We ran r²SCAN on Ca3AsP in Ibca and found that its E_f is -1.33 eV atom⁻¹.
When Ni3GeS5 in P21 is calculated with r2SCAN+rVV10, the E_f is -0.42 eV atom⁻¹.
When BiSe₅Sr₂Y in C2/m (non-spin-polarized) is calculated with r²SCAN, the E_f is -1.78 eV atom⁻¹.
We ran r²SCAN on N₄SiZn₄ in P4₂/nmc and found that its E_f is -0.19 eV atom⁻¹.
We ran r2SCAN+rVV10 on Zn5N3 in R-3m and found that its E_f is -0.02 eV atom⁻¹.
When HfLaO₅Sb in P2/m is calculated with r2SCAN+rVV10, the E_f is -3.07 eV atom⁻¹.
When AlCu₂O₄Sc in P312 is calculated with r²SCAN, the E_f is -2.40 eV atom⁻¹.
We ran r²SCAN on Sr3ZrO5 in C2 and found that its E_f is -3.27 eV atom⁻¹.
When LaNbSe₅V₂ in P1 is calculated with r2SCAN+rVV10, the E_f is -1.36 eV atom⁻¹.
When B₂S₃ in C2 is calculated with r²SCAN, the E_f is -0.46 eV atom⁻¹. As measured, B2S3 (phase not stated) has a formation enthalpy of -238 kJ/mol (298 K).
When Ge₃N₆W in P3m1 is calculated with r²SCAN, the E_f is -0.26 eV atom⁻¹.
When H₂Ni₁₈O₁₉ in R3̄m is calculated with r2SCAN+U+rVV10, the E_f is -1.22 eV atom⁻¹.